Simulation summary

According to rev-vdW-DF2//r2SCAN+rVV10, the etch step (*Si)3SiBr + Br(g) → (*Si)2SiBr2 + *Si• (Br• breaking the Si-Si back bond) on Si(111):H with one H per top Si (A = 1.15 nm² per surface cell) (remark: not checked against measurements; without the halogen atom's spin-orbit coupling) has a reactant adsorption energy before reaction (negative means binding) of -0.60 eV.
According to r2SCAN+rVV10, the etch step (*O)SnF3 + HCl(g) → *OH + SnClF3(g) (HCl breaking the last Sn-O back bond; once the site has reacted with 2 HF; Sn in place of the reacting Si atom; the site also has a dative bond to *OH) on α-cristobalite SiO2(101) surface with 4.9 single silanols/nm² (1.63 nm² slab model) (remark: not checked against measurements) has an E_ads of the reactant (negative if bound) of -0.46 eV, a ΔE_rxn with reactants and products at infinite separation of 0.71 eV and an energy of reaction for the most favourable site examined, with reactants and products at infinite separation of 0.61 eV.